DFT results

Q: What does MACE-MPA-0+D3(BJ) (machine-learned potential) give for Ag4As4K5Na2Sr (space group #1) (middle pair)?
A: The energy change ΔE on forming the pair from isolated defects is 0.066 eV.

Q: What does PBEsol give for the Zr-Ag compound Zr2Ag3 (space group #139) (remark: without LO-TO splitting)?
A: The highest Γ-point phonon frequency is 218 cm^-1.

Q: What does PET-OMat-S+D3(BJ) (machine-learned potential) give for Al substituting for Sn (next to 6 S) in Sn5S6Se4 (space group Cm) (1 in 10)?
A: The substitution energy is -0.84 eV.

Q: What does HSE06 give for the (1 0 0) surface of FMnO3Sr2 (space group #129) (film 7.6 angstroms in thickness) (remark: not the ground state)?
A: The computed electronic band gap is 1.98 eV.

Q: What does PBEsol+DMFT give for hafnium substituting for vanadium in V-Fe-Au compound VFe4Au (space group #216) (1 of 4 replaced)?
A: The largest screened d-shell local moment in the paramagnetic phase is 1.255 Bohr magnetons and the max. instantaneous d moment is 2.110 Bohr magnetons.

Q: What does r2SCAN give for bismuth substituting for barium in barium niobium iridium oxide (Ba2NbIrO6) (space group #225) (1 of 8 replaced)?
A: The maximum spin magnetic moment on a single atom is 0.154 Bohr magnetons.

Task: estimate the MACE-MPA-0 (machine-learned potential) result for the Nb-Au-Al compound NbAuAl (space group #194).
Answer: formation energy -0.31 eV atom⁻¹

Task: estimate the HSE06 result for a neutral vacant tantalum site in Se3TaTeW (space group #187) (36-atom host supercell).
Answer: density of electronic states g(E) within roughly 0.4 eV on either side of the Fermi level 0.237 states/eV per atom

Task: estimate the r2SCAN result for Ag2MgS4Si (space group #42) (remark: doubtful).
Answer: directionally averaged hole effective mass (harmonic mean) 1.148 mₑ

Task: estimate the r²SCAN0 result for a neutral vacant sulfur site (2-fold site) in Ge2S2Te (space group #9) (30-atom host supercell).
Answer: computed largest eigenvalue gap in the neighborhood of the Fermi level 2.617 eV and computed electronic gap between occupied and empty levels 2.617 eV

Q: What does HSE06 give for CHo2O2P2 (space group #12)?
A: The maximum spin magnetic moment on a single atom is 3.951 Bohr magnetons.

Q: What does SG4 give for the (1 0 0) surface of cadmium mercury zinc selenide (CdHg2Zn2Se5) (space group #44) (film 8.3 angstroms in thickness)?
A: The IP is 5.25 eV.

Q: What does PBEsol give for the (1 0 0) surface of lutetium vanadium oxide (LuVO3) (space group #62) (film 11.1 angstroms in thickness) (remark: doubtful: the result may have an error that comes from the set-up or the analysis)?
A: The maximum spin magnetic moment on a single atom is 1.521 Bohr magnetons.

Task: estimate the HSE06 result for the (1 0 0) surface of NiO6Sb2 (space group #136) (film 4.7 angstroms in thickness).
Answer: E_surf 1.33 J m⁻²

Q: What does PBEsol give for a neutral vacant gallium site (site 1 of 2) in gallium aluminum arsenide (Ga4Al3As7) (space group #5) (56-atom host supercell)?
A: The computed largest eigenvalue gap in the neighborhood of the Fermi level is 0.958 eV and the computed electronic gap between occupied and empty levels is 0.000 eV.

Task: estimate the vdW-DF-cx result for the (1 1 0) surface of Pt-Cu-Al compound PtCuAl (space group #216) (film 8.2 angstroms in thickness).
Answer: computed electronic band gap 0.00 eV

Task: estimate the PBEsol+DMFT result for Hf substituting for Zr in Ba2ZrRhO6 (space group Fm-3m) (1 in 4).
Answer: largest screened d-shell local moment in the paramagnetic phase 0.754 Bohr magnetons and max. instantaneous d moment 1.401 Bohr magnetons

Task: estimate the PBEsol result for the Sr-Au-Sn compound Sr3Au2Sn4 (space group #12).
Answer: mean atomic volume 27.8 Å³/atom

Task: estimate the HISS result for bismuth substituting for selenium (site 3 of 4) in 4H(a)-Se2Ta (1 of 24 replaced).
Answer: density of electronic states g(E) within roughly 0.4 eV on either side of the Fermi level 0.528 states/eV per atom

Q: What does LDA give for the (1 1 0) surface of Mg-In-Ga compound Mg4In3Ga (space group #123) (film 11.3 angstroms in thickness) (remark: doubtful: it includes the strain energy of another functional's geometry)?
A: The E_surf is 0.74 J m⁻².

Q: What does MACE-MPA-0+D3(BJ) (machine-learned potential) give for lithium zinc chloride (LiZnCl3) (space group #12)?
A: The mean atomic volume is 22.7 Å³/atom.

Q: What does PBEsol give for indium substituting for silicon (6-fold site) in Ge2HfN8Si3 (space group #12) (1 of 6 replaced) (remark: doubtful)?
A: The total magnetization of the cell is 0.129 Bohr magnetons and the maximum spin magnetic moment on a single atom is 0.024 Bohr magnetons.

Task: estimate the WC result for In3Te (space group Pnma).
Answer: density of electronic states g(E) within roughly 0.4 eV on either side of the Fermi level 0.371 states/eV per atom

Q: What does r2SCAN give for the (1 0 1) surface of Y-Mn-Ga compound YMn2Ga4 (space group #139) (film 4.0 angstroms in thickness)?
A: The vacuum work function is 4.59 eV.